At the DFT-r2SCAN level, V7Ir (Im-3m) shows a density of states within about 0.4 eV of the Fermi level of 1.141 states/eV per atom.

According to r2SCAN+D3(BJ)-ATM, Sc2AsS (R-3m) has a density of states within about 0.2 eV of the Fermi level of 0.369 states/eV per atom and a mean Fermi velocity of 6.310 10⁵ m/s.

At the DFT-HSE06 level, the (001) surface plane of IrNi2 (I4/mmm) (5.1 Å film) (remark: doubtful: it includes the strain energy of another functional's geometry) shows a surface energy of 2.3 J/m2.

According to DFT-HSE06, Rb2TeBr4I2 (C2/m) has a lattice constant a of 13.84 Å, a lattice constant b of 7.923 Å, a lattice constant c of 8.138 Å, a density of 3.942 g/cm³, a mean distance to the nearest neighbour of 2.961 Å and a mean distance from Rb to its 5 nearest neighbours of 3.669 Å.

According to DFT-HSE06, Ag incorporated on the Ru sublattice (Ag_Ru) in RuIr6Ga (P4/mmm) (1 in 4) has a density of states within about 0.4 eV of the Fermi level of 0.575 states/eV per atom.

According to PET-OMAD-S (machine-learned potential), Sc substituting for Sr in Sr2TiTaO6 (Fm-3m) (1 in 8) (remark: doubtful: the cell's symmetry or starting geometry may have kept it from a lower structure) has a substitution energy of 3.1 eV.

At the DFT-HSE06 level, a (100)-oriented slab of Sr2Ni3 (about 8 Å thick, with Eu for the outermost Sr) shows a calculated band gap of 0.0 eV.

According to PBEsol+DMFT, Sc2Rh4Zn2B (I4/mmm) has a largest lasting moment of a d shell in the paramagnet of 0.035 μB, a largest instantaneous moment of a d shell of 1.159 μB and a mass enhancement of the quasiparticles of 1.047.

According to DFT-HSE06, the (110) surface plane of double perovskite barium holmium niobate (11.9 Å film) has a calculated band gap of 3.6 eV.

At the r2SCAN+rVV10 level, the (110) surface plane of CrGeO4 (I41md) (8.8 Å film) shows a density of states within about 0.2 eV of the Fermi level of 0.282 states/eV per atom, a spin polarisation near the Fermi level of 100 % and a largest spin moment on one atom of 2.133 μB.

According to BEEF-vdW, Zn incorporated on the Pd sublattice (Zn_Pd) (next to 8 Ni and 4 Pd) in PtPd3Ni4 (C2/m) (1 in 12) (remark: doubtful: the average over energy may be far from the value at the Fermi level itself, and can even change the other way) has a spin polarisation near the Fermi level of -54.11 %.

According to DFT-r2SCAN, Bi substituting for Ge in Ta4AlGe (I422) (1 in 4) has a substitution energy of 3.6 eV.

At the DFT-HSE06 level, a neutral Ba monovacancy (V_Ba) (next to 4 Cu and 8 Ge) in Ba2CuGe3 (Fmmm) (24-atom cell) shows a density of states within about 0.4 eV of the Fermi level of 0.336 states/eV per atom.

At the SOGGA level, the (100) surface plane of NpAsS (P4/nmm) (9.5 Å film) shows a density of states within about 0.2 eV of the Fermi level of 1.857 states/eV per atom, a spin polarisation near the Fermi level of 94.42 % and a largest spin moment on one atom of 3.713 μB.

According to BLYP, the (100) surface plane of Sc3Pd2 (P4/mbm) (3.6 Å film) (remark: doubtful: it includes the strain energy of another functional's geometry) has a surface energy of 1.3 J/m2.

According to DFT-HSE06, the (11-20) surface plane of SrLa2P (R3m) (6.1 Å film) has a density of states within about 0.2 eV of the Fermi level of 1.029 states/eV per atom.